DFT results

At the PET-OMAD-S (machine-learned potential) level, monoclinic HfNb₂C₃ (space group C2/m, #12) (C2/m ordered phase, 39% dissimilar pairs) shows a volume of 11.4 Å³ per atom.